DFT results

DFT-r2SCAN predicts that Cl at a Σ = 11 (113)[1-10] symmetric tilt GB in body-centred cubic W (one solute atom per 1.00 nm²) (remark: not checked against measurements) has a solute energy at the fracture surface, left in place after cleavage, relative to substitutional solution in bulk W (negative = segregates) of -7.93 eV.